Computed values

## La2CuGa3 (P-6m2)
DFT (r2SCAN) results
N(E<sub>F</sub>): 0.74 per eV per atom

## La<sub>4</sub>PTe<sub>3</sub> (I4/mmm, #139)
r²SCAN+rVV10 results
N(E<sub>F</sub>): 0.50 per eV per atom

## CaLa3Co8P8 (P4/mmm)
DFT (r2SCAN) results
N(E<sub>F</sub>): 0.53 per eV per atom

## CaYCo (C2/m, #12)
DFT (r2SCAN) results
N(E<sub>F</sub>): 0.62 per eV per atom